When Zn3Au3Zr2 [R3m] is calculated with DFT (r2SCAN), the modulus of rigidity (G) is 23.2 GPa, the E is 65.8 GPa, the negative ratio of transverse to axial strain is 0.42, the volumetric mass density is 11.6 g cm⁻³, the hydrostatic bulk modulus is 135 GPa and the universal anisotropy index A^U is 6.0.